Calculated properties

1. AgAuCu4I4Br4 [Imm2]: DFT (r2SCAN) electronic density of states near the Fermi level (within about 0.4 eV) 0.802 states/eV per atom, ΔH_mix relative to AgCu2I2Br2 (Cmm2) and AuCu2I2Br2 (Cmm2) -0.004 meV per atom
2. Sc2TiZnN [P4/mmm]: vdW-DF3-opt2 electronic density of states near the Fermi level (within about 0.4 eV) 0.617 states/eV per atom
3. TaW3S2Se6 [P-6m2]: r2SCAN+D3(BJ) electronic density of states near the Fermi level (within about 0.4 eV) 0.170 states/eV per atom
4. FePd7 [Fm-3m], neutral Fe antisite on the Pd site (FePd) (next to 12 Pd), 32 atoms per supercell: DFT (r2SCAN) electronic density of states near the Fermi level (within about 0.4 eV) 0.892 states/eV per atom, spin polarization ratio near the Fermi energy -45.17 %, total magnetic moment per cell 26.6 μB, maximum site-projected spin moment 3.630 μB
5. Au2Ag [I4/mmm], neutral interstitial O (O_i), 27 atoms per supercell: optPBE-vdW (remark: doubtful) electronic density of states near the Fermi level (within about 0.4 eV) 0.242 states/eV per atom
6. Mg3TiCo2Rh2 [P-4m2]: SCAN electronic density of states near the Fermi level (within about 0.4 eV) 0.564 states/eV per atom
7. B11 TiAu [P4/nmm], Ge substituting for Au, 1 in 16: TM electronic density of states near the Fermi level (within about 0.4 eV) 0.584 states/eV per atom
8. Hf2Ti2BiSb [I4mm], In substituting for Sb, 1 in 5: r2SCAN+D3(BJ)-ATM+SOC electronic density of states near the Fermi level (within about 0.4 eV) 0.648 states/eV per atom
9. Ba2Pd4Sn3Bi [P-4m2], Mg substituting for Sn (4-fold site), 1 in 9: DFT-PBEsol electronic density of states near the Fermi level (within about 0.4 eV) 0.536 states/eV per atom
10. Mg5NiRh5P [C2/m], middle pair: mBEEF electronic density of states near the Fermi level (within about 0.4 eV) 0.298 states/eV per atom
11. ordered Hf0.75Ti0.25N [P4/mmm], neutral Hf vacancy defect (VHf) (site 2 of 2), 32 atoms per supercell: hybrid DFT (HSE06) electronic density of states near the Fermi level (within about 0.4 eV) 0.282 states/eV per atom
12. TiPt6Ga [P4/mmm], neutral Pt vacancy defect (VPt) (next to 8 Pt and 4 Ti), 32 atoms per supercell: r2SCAN+SOC electronic density of states near the Fermi level (within about 0.4 eV) 0.470 states/eV per atom
13. ZrPd14Bi [P4/mmm], neutral Pd vacancy defect (VPd) (site 3 of 5), 32 atoms per supercell: DFT (r2SCAN) electronic density of states near the Fermi level (within about 0.4 eV) 0.953 states/eV per atom
14. U2N2Te [I4/mmm], O substituting for N, 1 in 10: BEEF-vdW electronic density of states near the Fermi level (within about 0.4 eV) 1.380 states/eV per atom, spin polarization ratio near the Fermi energy 96.91 %, total magnetic moment per cell 21 μB, maximum site-projected spin moment 2.102 μB
15. ZrTaMo2S8 [Pmm2]: HSE06+D3(BJ) electronic density of states near the Fermi level (within about 0.4 eV) 0.298 states/eV per atom
16. Y2CuGeBi [P63/mmc]: DFT (r2SCAN) electronic density of states near the Fermi level (within about 0.4 eV) 0.226 states/eV per atom